Computed values

At the r2SCAN+rVV10 level, cubic cobalt disilicide (110) on tetragonal trinickel phosphide (110) shows an interface separation energy of 3.04 J m⁻², a closest atomic contact across the interface of 2.16 Å and a contact potential difference V_CPD of 0.12 eV.

According to r2SCAN+rVV10, tetragonal zinc tin arsenide (110) on tetragonal silver aluminum selenide (101) has an interface separation energy of 0.62 J m⁻², a closest atomic contact across the interface of 2.48 Å and an interface dipole of 0.20 eV.